1. one CO molecule on free-standing monolayer h-BN with a 13-atom hole (the three rings about one B) whose 9 rim atoms each carry one H: r2SCAN+rVV10 (remark: r2SCAN+rVV10 missed its lab check on the few such cases measured) physisorption energy (negative if bound) -0.150 eV